Simulation summary

compound  symmetry  case  method  remark  result
Ca<sub>2</sub>Rh<sub>6</sub>B  Fm-3m, no. 225  (111) surface plane, 14.0 Å film  DFT (r2SCAN)  -  mean distance to the nearest neighbour 2.265 Å; distance between the film's outermost nuclei 12.53 Å; shortest distance between two atoms 2.073 Å
Cd<sub>2</sub>Hg<sub>2</sub>ZnTe<sub>5</sub>  I-4m2, no. 119  (100) surface plane, 6.8 Å film  DFT-PBEsol  -  calculated smallest direct gap 0.973 eV
Pt2PdGe4  R-3m  (11-20) surface, 6.0 Å film  MS-PBEl  doubtful: it includes the strain energy of another functional's geometry  surface energy 1.0 J/m2
TiSe  P-6m2, no. 187  (11-20) surface plane, 11.8 Å film  HISS  -  calculated band gap 0.0 eV
ScTi<sub>2</sub>PtN  I4/mcm, no. 140  neutral V<sub>Pt</sub>, 30-atom cell  optB88-vdW  -  density of states within about 0.4 eV of the Fermi level 0.674 states/eV per atom
Au<sub>2</sub>Rh<sub>2</sub>Ge<sub>2</sub>Se<sub>7</sub>S  Cm, no. 8  -  GW (G0W0@r2SCAN)  -  calculated band gap 0.7 eV
Y3Sc7  C2/m  (010) surface, 7.0 Å film  hybrid DFT (HSE06)  -  work function 2.7 eV
LaAg<sub>2</sub>Zn  R-3m, no. 166  -  optB88-vdW  -  density of states within about 0.2 eV of the Fermi level 0.692 states/eV per atom; mean Fermi velocity 4.881 10⁵ m/s
BaPtGa3  I4mm  (100) surface, 6.7 Å film  optB88-vdW  doubtful: it includes the strain energy of another functional's geometry  surface energy 0.9 J/m2
TaMoSi  Pnma, no. 62  (001) surface plane, 8.0 Å film  vdW-DF2  -  calculated band gap 0.0 eV
Co<sub>2</sub>PdNi<sub>3</sub>  C2/m, no. 12  (010) surface plane, 11.4 Å film  DFT (r2SCAN)  -  work function 4.3 eV
PdNb<sub>2</sub>S<sub>2</sub>Se<sub>4</sub>  C2/m, no. 12  neutral V<sub>Se</sub> (next to 2 Nb and 1 Pd), 27-atom cell, from the pure elements  SevenNet-l3i5 (machine-learned potential)  doubtful: it includes the strain energy of another functional's geometry  defect formation energy 1.4 eV
La<sub>10</sub>In<sub>3</sub>Sb<sub>3</sub>  P-62m, no. 189  neutral In<sub>i</sub>, 32-atom cell, from the pure elements  MS1  doubtful: it includes the strain energy of another functional's geometry  defect formation energy -1.1 eV
Hg<sub>3</sub>STe<sub>2</sub>  I-4m2, no. 119  (100) surface plane, 4.5 Å film  N12-SX  -  calculated band gap 1.5 eV
K<sub>2</sub>Ti<sub>2</sub>O<sub>5</sub>  C2/m, no. 12  N<sub>O</sub> (next to 1 Ti), 1 in 20  r2SCAN+D3(BJ)  doubtful: it includes the strain energy of another functional's geometry  substitution energy 5.5 eV
LaCo2Pt2Si  Cmmm  -  OFR2  -  density of states within about 0.4 eV of the Fermi level 0.844 states/eV per atom; spin polarisation near the Fermi level -43.66 %; largest spin moment on one atom 1.009 μB